Simulation summary

| Crystal | Space group | System | Functional | Remark | Result |
|---|---|---|---|---|---|
| CdI2-type HfSe2 | - | ultrathin sheet, thickness of 2 layers | HSE06@PBE | - | E_vac − E_CBM 4.69 eV |
| 2H-WSe2 | - | neutral Li at an interstitial site (Li(i)), +1% biaxial (0001) strain, 24-atom supercell, Se-rich conditions | PBE+D3(BJ) | - | defect formation energy -0.12 eV |
| trigonal Al1 C2 Nb4 Ru1 | P-3m1, #164 | B atom occupying a C lattice site (BC) (site 1 of 3), dopant: B, 25% | r2SCAN | doubtful: the average over energy may be far from the value at the Fermi level itself, and can even change the other way | DOS within ~0.4 eV of EF 0.467 states/eV per atom |
| monoclinic Bi4 Se3 Te3 | Cm, #8 | neutral Se monovacancy (VSe) (site 1 of 3), vs. pure elements, 30 atoms/cell | r²SCAN+rVV10 | doubtful: it includes the strain energy of another functional's geometry | defect formation energy 2.35 eV |